formula	case	functional	remark	result
O_ads on free-standing monolayer puckered SnS	-	r²SCAN+rVV10	one charge is never the lowest in HSE06 (negative U); an unsure charge correction; such values missed their lab check	double donor level (2+/+) above Ev -0.26 eV; double donor level (2+/+) below Ec 2.13 eV; vacuum-referenced (+2/+1) charge transition level -5.21 eV; double acceptor level (−/2−) above Ev 1.08 eV; double acceptor level (−/2−) below Ec 0.79 eV; vacuum-referenced (-1/-2) charge transition level -3.87 eV
4H-silicon carbide	Niᵢ, 4H, neutral charge state	r²SCAN	-	on-site spring constant k_min of nickel in the most compliant direction 13.5 eV/Å²; intermediate principal value of the onsite force-constant tensor Φii of the nickel atom 13.8 eV/Å²; on-site force constant of Ni along the stiffest direction 13.8 eV/Å²
gaseous GeMe3(NHMe)	name: trimethyl(methylamino)germane	binary-encounter-Bethe (BEB) theory on Hartree-Fock orbitals with an ωB97M-V threshold	not checked against measurements	electron-impact ionisation rate coefficient for Maxwellian electrons at kT = 2 eV 4.8e-16 m³/s; electron-impact ionisation rate coefficient for Maxwellian electrons at kT = 3 eV 3.5e-15 m³/s; electron-impact ionisation rate coefficient for Maxwellian electrons at kT = 5 eV 2.2e-14 m³/s; electron-impact ionisation rate coefficient for Maxwellian electrons at kT = 10 eV 1.2e-13 m³/s
anatase-phase TiO₂ in which hafnium replaces 1 of the titanium atoms in 16 formula units	unstressed P4̄m2 structure	HSE06 on r²SCAN+rVV10 geometries	not checked against measurements	calculated electronic band gap 3.70 eV
aqueous oxidation of the Ge-Ge bond of GeH(SiH3)2-GeH3 (a cluster model of SiGe) by peracetic acid	one-step oxidation pathway at c_etchant = 1 M, model with 3 additional explicit H₂O	ωB97M-V/SMD//B3LYP-D4	this method missed its lab check; B3LYP-D4 and ωB97M-V disagree, so the saddle may be misplaced; probably too high, as this functional overestimates saddles with a long O-O bond; ωB97M-V's barriers for Ge and SiGe are far above those from measured etch rates	overall free-energy barrier ΔG‡ (25 °C, largest climb from the reactants or any earlier minimum) 155.7 kJ/mol; decadic logarithm of the Eyring–Polanyi rate per bond in s⁻¹ at 25 °C with etchant at 1 mol dm⁻³ -14.5; per-bond log_10(k_TST/L mol⁻¹ s⁻¹) at 25 °C in the dilute limit -14.5
aqueous cleavage of the Hf-O bond of Hf(OH)3-OZr(OH)3 (a cluster model of doped or mixed HfO2) by HF2⁻	with 3 extra explicit water molecules and 1 M etchant, route where the new group first attaches to the metal	LC-ωPBE-D3(BJ)/SMD//B3LYP-D4	this method missed its lab check; the change with temperature is unreliable; the metal has fewer neighbors than in many solids, so may react far more easily than its film; the metal may hold too few waters; ωB97M-V's barriers on metals are below measured ones; forms with a further bridge, which can be much lower, were left out	decadic logarithm of the Eyring–Polanyi rate per bond in s⁻¹ at 80 °C with etchant at 1 mol dm⁻³ 4.5
HNMe2 adsorbed on bare bixbyite In2O3(111)	undissociated, 0.56 molecules/nm²	HSE06-D3//r²SCAN+rVV10	-	adsorption energy E_ads (negative = exothermic) -1.39 eV
GaN (wurtzite), Sr content 25% and Hf content 25% of cation sites	zero stress, single Ga₂₄Sr₁₂Hf₁₂N₄₈ SQS, monodomain state	r²SCAN+rVV10	this method missed its lab check	d33,f piezo coefficient of a clamped thin film (c-axis direction) 12.35 pm/V
pristine molybdenum (110) substrate	Cl atom (in Cl3MoO; bonded to Mo, and to 3 Mo of the surface) of the adsorbed product of the step MoOCl4 → MoOCl3* + Cl*, surface coverage 0.89 nm⁻²	PBEsol ΔSCF on r²SCAN+rVV10 geometries	its lab check passed, but had no case like this; the product may have lower forms	Cl 2p3/2 BE (vs. EF, one-point calibration to experiment) 199.58 eV
Al/Rh-terminated RhAl(110) with adsorbed CHCCHCC	-	r²SCAN+rVV10//rev-vdW-DF2	the same calculation in rev-vdW-DF2 missed its lab check	E_f (vs. CH₄(g), H₂(g)) 8.16 eV
CH₃N(CH)CH₂ adsorbed on the (100) facet of RuAl with Al as the terminating layer	-	RPBE//rev-vdW-DF2	the same calculation in rev-vdW-DF2 missed its lab check	formation energy E_f with respect to gaseous CH₄, NH₃ and H₂ 4.34 eV
the gas-phase reaction [Cd(OEt)2]2 → 2 Cd(OEt)2	-	a collision-limit estimate on ωB97M(2)//PBE0-D3(BJ)	not checked against measurements	log10 of an upper bound on the high-pressure rate constant in s⁻¹ at 200 °C 0.9; log10 of an upper bound on the high-pressure rate constant in s⁻¹ at 300 °C 4.1; log10 of an upper bound on the high-pressure rate constant in s⁻¹ at 400 °C 6.3